Na2ScNpS4 [P2/m] by r2SCAN -> nearest neighbours (Sc–S) 2.63 Å, nearest neighbours (Np–S) 2.78 Å, nearest neighbours (Na–S) 2.85 Å
CsKN2O6 [No. 15] by r2SCAN -> electrons per atom (filled shells, Cs 5p) 6.0, band centre from the valence band top (filled shells, Cs 5p) -6.03 eV, electrons per atom (filled shells, K 3p) 6.0, band centre from the valence band top (filled shells, K 3p) -11.41 eV, electrons per atom (filled shells, N 2p) 1.8, band centre from the valence band top (filled shells, N 2p) -7.72 eV
Al2CGe2La2 [No. 12] by r2SCAN -> sunlight absorbed by an opaque piece 53 %, daylight through a 10 nm film 20 %, width of hyperbolic range 0.00 eV, mean interband ε2 from 800 to 2500 nm 13
GdNi4P2 [No. 136] by r2SCAN -> elastic constant (C11) 257 GPa, elastic constant (C12) 126 GPa, elastic constant (C13) 139 GPa, elastic constant (C33) 285 GPa, elastic constant (C44) 101 GPa, elastic constant (C66) 93.9 GPa
BiSr5Zn2 [No. 140] by r2SCAN -> net spin moment (with spin-orbit coupling) 2.07 μB per formula unit
Pt4VZn3 [No. 123] by r2SCAN -> states at Fermi level with spin-orbit coupling 0.36 per eV per atom, cohesive energy with spin-orbit coupling 4.31 eV/atom
LaNb2Os2 [No. 139] by r2SCAN -> mean Bader basin volume (La) 21.6 Å³, mean Bader basin volume (Nb) 15.6 Å³, mean Bader basin volume (Os) 26.4 Å³
Sc4PtAgAu2 [R-3m] by r2SCAN (remark: metallic, and in good metals electrons carry most of the heat) -> bulk over shear modulus 3.03, longitudinal sound speed 4.16 km/s, transverse sound speed 1.99 km/s, mean sound speed 2.24 km/s, Debye temperature 249 K, minimum lattice thermal conductivity 0.63 W/(m K)
PdSrZn11 [No. 12] by r2SCAN -> resistivity times mean free path along worst axis 15.1 ×10⁻¹⁶ Ω m²
CmP5 [No. 11] by r2SCAN -> net moment 0.00 μB per formula unit
Ni3VO4(AsO4) [C2/m] by r2SCAN+U shifted to the HSE06 gap -> onset of direct absorption at 1 per μm 4.06 eV, calculated onset above band gap 0.11 eV, onset of direct absorption at 10 per μm 4.31 eV, direct absorption at 589 nm 0.00 per μm, efficiency of an ideal solar cell 0.5 μm thick by direct absorption 0.0 %
NbO6Sr3 [No. 14] by r2SCAN -> states at the Fermi level 0.31 per eV per atom
AlSi3Y3 [No. 63] by r2SCAN -> elastic constant (C44) 54.2 GPa, elastic constant (C55) 77.7 GPa, elastic constant (C66) 73.2 GPa
BrGa3Na4O12Si3 sodalite by r2SCAN -> quadrupole coupling size (Ga) 4.09 MHz, highest NQR line (Ga) 2.04 MHz, field gradient Vzz (Si) 0.34 ×10²¹ V/m², field gradient's asymmetry (Si) 0.00, field gradient Vzz (O) 7.86 ×10²¹ V/m², field gradient's asymmetry (O) 0.42
Cl18GdTa6 [No. 148] by r2SCAN+rVV10 -> effective density of valence states at 300 K 2e+20 per cm³, distance to the next valence band of its spin 1.19 eV, distance to the valence top of the other spin 1.21 eV
CrRh4Zn3 [No. 47] by r2SCAN -> mean Bader charge (Cr) 0.99 e, mean Bader charge (Rh) -0.58 e, mean Bader charge (Zn) 0.44 e